Computed values

Formula & Symmetry & Method & Density of electronic states g(E) within roughly 0.2 eV on either side of the Fermi level [states/eV per atom] \\
\hline
Al2PI & P-6m2 & vdW-DF-cx & 0.368 \\